According to HSE, In₂PbBr₂I₂ (C2/m) (+2.4% biaxial strain in the (100) plane, other dimensions held) has a calculated band gap of 2.3 eV.
According to HSE, Ti₂MnB₂ (Cmmm) has a calculated band gap of 0.0 eV.